crystal  symmetry  case  lab value  functional  remark  result
orthorhombic Cs₃Ag  Cmcm  -  -  r2SCAN  the magnetic order is undecided  magnetic moment 0.0 μ_B/atom
SrO2  P3121  -  SrO2 (I4/mmm): formation enthalpy = -153.6 kcal/mol (298 K)  r²SCAN+rVV10  -  formation energy per atom -2.1 eV atom⁻¹
CuTeSeI  P21/c  -  -  r²SCAN+rVV10  -  average volume per atom 30 Å³/atom
MgMoTeO6  P21212  -  -  r²SCAN+rVV10  -  magnetic moment 0.0 μ_B/atom
MgAg2Sb  I4/mmm  -  -  r2SCAN  -  signed spin polarisation of the current (majority +, minority −) 0.00 %; minimum plasma energy ħω_p over all directions 4.98 eV; largest principal value of the plasma frequency tensor 7.06 eV; resistivity–mean free path product 16.1 10⁻¹⁶ Ω m²; best-axis ρλ product 11.6 10⁻¹⁶ Ω m²; ρ × λ (worst-case axis) 19.9 10⁻¹⁶ Ω m²
orthorhombic V₂Mo₂Fe₂Si₅  Ibam  -  -  r2SCAN  -  bulk elastic modulus 203 GPa
Cr12O17S  P2/c  -  -  r²SCAN+U  -  average volume per atom 10 Å³/atom
cubic Na₂Ca₂Bi₃  I2₁3  -  -  r2SCAN  -  ratio of the second-largest to the largest principal plasma energy 1; planar-surface αs 54 %; T_vis (daylight, 10 nm thick film) 69 %; plasmonic FOM (−Re ε/Im ε) at 633 nm 0.40; power reflection coefficient at 633 nm 40 %; polarised reflectance contrast ΔR at 633 nm 0 points
Ge3SiO8  P3221  (10-11) surface  -  r2SCAN  -  γ_surf 1.6 J m-2
V2O5  Pmmn  -  -  G₀W₀@r²SCAN, with spin-orbit coupling where it matters, averaged at 300 K, over all directions  -  ⟨me*⟩ (G₀W₀) 4.46 m0
rhombohedral Ba₄CrHfMo₂O₁₂  R-3m  double counting: following, bands: r2scan, kelvin: 600  -  r²SCAN+DMFT at 600 K  -  relative resistivity variation (assumed scattering rate 1/τ → 0.1/τ) 21 %; paramagnetic-state power factor at 600 K from dynamical mean-field theory 0.3 μW/(cm K²); κel (DMFT, PM phase, T = 600 K) 1.4 W m⁻¹ K⁻¹
orthorhombic Ba₂Re₂O₉  P2₁2₁2₁  -  -  PBEsol  -  mass density 7.04 g/cm^3; formation energy with respect to competing phases -22 meV per atom